Simulation summary

1. Co2Fe2Ni(11-20) surface [R3m, No. 160], 7.4 Å thick film: HSE12s calculated Eg 0.00 eV
2. Cl3RbSr(0 0 1) surface [Pnma, No. 62], 15.2 Å thick film: HISS calculated Eg 6.65 eV
3. Hf4N3O2 [Cm, No. 8]: mBEEF calculated Eg 0.00 eV
4. Cs3RbPb4Br12 [Im-3m]: DD-r2SCANH calculated Eg 3.03 eV
5. Ir3W(0 0 1) surface [Pmmn, No. 59], 9.6 Å thick film: BEEF-vdW calculated Eg 0.00 eV
6. ZrSnS4 [P21/m]: r2SCAN+D3(BJ) calculated Eg 1.21 eV
7. P2Sr3(10-10) surface [P-3m1, No. 164], 4.4 Å thick film: HSE06 calculated Eg 0.00 eV
8. Br6CrMgRb [P312, No. 149]: HSE06 calculated Eg 3.29 eV
9. PtPd2Au [R-3m], (10-10) surface, 8.0 Å film: HSE12s calculated Eg 0.00 eV
10. As3BrHg2(1 0 0) surface [C2/c, No. 15], 8.0 Å thick film: HSE06 calculated Eg 2.09 eV
11. InO4Ta(1 0 0) surface [Cmmm, No. 65], 10.1 Å thick film: HISS calculated Eg 1.84 eV
12. MgTe4Y2(1 1 0) surface [C2/m, No. 12], 12.2 Å thick film: HISS calculated Eg 2.32 eV